Calculated properties

GaSnO2 (space group P-3) was studied in r2SCAN+rVV10, where its density equals 5.61 g/cm³, its energy above competing phases equals 111 meV/atom, its cohesive energy equals 4.65 eV/atom and its states at Fermi level equals 0.01 per eV per atom.
Nb₄Si₃ (space group Cmcm, No. 63) was studied in DFT-r2SCAN, where its volume equals 15.9 Å³ per atom.